First-principles data

formula  space group  functional  result
CaAg5Ga7  Imm2  r2SCAN meta-GGA  states at the Fermi level per eV per atom of its element (Ca 3d) 0.32; states at the Fermi level per eV per atom of its element (Ag 4d) 0.053; states at the Fermi level per eV per atom of its element (Ga 4s) 0.094; states at the Fermi level per eV per atom of its element (Ga 4p) 0.27
PaSiO4  I41/amd  HSE06 hybrid DFT  calculated band gap 2.7 eV
Cs2EuBr2Cl2  I4/mmm  r²SCAN+rVV10  mean Bader charge (Cs) 0.87 e; mean Bader charge (Eu) 1.54 e; mean Bader charge (Br) -0.82 e; mean Bader charge (Cl) -0.82 e
GdCoH6  R-3m  r2SCAN meta-GGA  electron density of states mass 2.5 m_e; effective density of conduction states at 300 K 1e+20 per cm³; distance to the next conduction band of its spin 0.58 eV; hole mass 1.2 m_e; hole density of states mass 1.9 m_e; effective density of valence states at 300 K 6.3e+19 per cm³
Y3IrAg  Fmmm  r2SCAN meta-GGA  resistivity times mean free path along worst axis 31.5 ×10⁻¹⁶ Ω m²
Zr2V3Mo  R-3m  r2SCAN meta-GGA  interband ε2 (0.5 eV) 87; interband ε2 (0.75 eV) 59; interband ε2 (1 eV) 45; interband ε2 (1.25 eV) 39; interband ε2 (1.5 eV) 37; interband ε2 (2 eV) 37
Ti4Mo2Si5  Ibam  r2SCAN meta-GGA  resistivity times mean free path along worst axis 88.8 ×10⁻¹⁶ Ω m²
Hf6NiTe2  P-62m  r2SCAN meta-GGA  width of hyperbolic range 0.00 eV; mean interband ε2 from 800 to 2500 nm 37
TlNiRuCl6  P312  r²SCAN+U+rVV10  energy of formation -0.9 eV per atom
YRhSn  P-62m  r2SCAN meta-GGA  electrons per atom (filled shells, Sn 5p) 2.8; band centre from the Fermi level (filled shells, Sn 5p) -2.77 eV
CoNi12Ge3  P4/mmm  r2SCAN meta-GGA  electrons per atom (filled shells, Ge 4p) 3.1; band centre from the Fermi level (filled shells, Ge 4p) -5.02 eV
Tl2PuSbSe4  P2/m  r²SCAN+rVV10  field gradient Vzz (Sb) -3.53 ×10²¹ V/m²; field gradient's asymmetry (Sb) 0.94; quadrupole coupling size (Sb) 46.3 MHz; highest NQR line (Sb) 12.4 MHz
KLiZnP2O7  Pmc2_1  r2SCAN meta-GGA  mean electron mass 0.55 electron masses
La2Zn3Al  Fmmm  r2SCAN meta-GGA  energy of formation -0.4 eV per atom
Ag8SF6  R-3  r2SCAN meta-GGA  bulk over shear modulus 14.2; longitudinal sound speed 3.36 km/s; transverse sound speed 0.85 km/s; mean sound speed 0.97 km/s; Debye temperature 115 K; minimum lattice thermal conductivity 0.45 W/(m K)
C15H11N3O6  P-1  r²SCAN+rVV10  electron density of states mass 12 m_e; effective density of conduction states at 300 K 1.1e+21 per cm³; distance to the next conduction band 0.04 eV; hole mass 21 m_e; hole density of states mass 11 m_e; effective density of valence states at 300 K 9.3e+20 per cm³